Simulation summary

Calculations on a surface O atom (bonded to H and 2 Al, and to Ga of the adsorbate; donating 2 H bonds to O; 0.1 Å above the adsorbate-free surface's top heavy atom) beside the adsorbed product of the step O-H* + GaMe3 → O-GaMe2* + CH4 on hydroxylated α-Al2O3 (0001) facet with bridge-bonded OH at a surface concentration of 15.3/nm² (coverage 0.73 per nm²) with PBEsol ΔSCF on r2SCAN+rVV10 geometries (remark: its lab check passed, but had no case like this; the product may have lower forms) yield an O 1s core-electron binding energy (CEBE) from the adsorbate-free substrate's vacuum level on a scale anchored to one measured line of 535.97 eV and an O 1s binding energy shift relative to the substrate peak of 1.63 eV.
Calculations on an O atom (in C4H10AlO4; bonded to C and Al; accepting an H bond from O) of the adsorbed product of the step O-AlMe(OiPr)* + O3 → O-AlMe(OCMe2-OOOH)* (earlier: AlMe2(OiPr) monomer binds at O-H and loses Me as CH4) on SiO2(101) (α-cristobalite, single SiOH: 4.9 nm⁻²) (coverage 0.61 per nm²) with PBEsol ΔSCF on r2SCAN+rVV10 geometries (remark: its lab check passed, but had no case like this; the product may have lower forms) yield an O 1s core-electron binding energy (CEBE) from the adsorbate-free substrate's vacuum level on a scale anchored to one measured line of 537.11 eV and an O 1s binding energy shift relative to the substrate peak of -0.83 eV.
Calculations on an O atom (in C5MoO5; bonded to C; O-C 1.14 Å; one of 2 alike) of the adsorbed product of the step Mo(CO)6 → Mo(CO)5* + CO on hydroxylated m-HfO2(-111) with terminal and bridging OH coverages of 2.3 and 2.3 nm⁻² (coverage 0.76 per nm²) with HSE06 ΔSCF on r2SCAN+rVV10 geometries (remark: its lab check passed, but had no case like this; the product may have lower forms) yield an O 1s core-electron binding energy (CEBE) from the adsorbate-free substrate's vacuum level on a scale anchored to one measured line of 538.71 eV and an O 1s binding energy shift relative to the substrate peak of 3.51 eV.